Computed values

Calculations on trigonal ScTeI (space group #156) with r²SCAN+D3(BJ) yield an a-axis length of 4.108 angstrom, a lattice parameter c of 6.832 angstrom, a calculated density of 4.981 g/cm³, a mean distance to the closest neighbouring atom of 2.895 angstrom and a mean layer spacing of 6.832 angstrom.